Simulation summary

Calculations on NbMo4 (space group I4/m) with HISS yield a density of states within about 0.4 eV of the Fermi energy of 0.389 states/eV per atom.

Calculations on a B dopant on a N site (BN) in titanium indium bismuth nitride (Ti4InBiN2) (space group #187) (1 out of 8) with HSE06 hybrid DFT yield a density of states within about 0.4 eV of the Fermi energy of 0.473 states/eV per atom.